## ZrC in P63mc, started as P63mc (form 2)
rSCAN results
calculated minimum direct band gap: 0.947 eV

## W3MoSe6Te2 in Pm, (001)-plane biaxial strain: -2.4%
HSE06@PBE results
calculated minimum direct band gap: 1.192 eV

## tungstic oxide in Pm-3m, (110)-plane biaxial strain: -2%
WC results
calculated minimum direct band gap: 1.454 eV
measured: unstrained WO3 (P21/c): smallest direct gap = 3.5 eV (direct optical gap, photoelectrochemical)

## SrSc2PbO6 in R32
GW (G0W0@PBE) results
calculated minimum direct band gap: 0.882 eV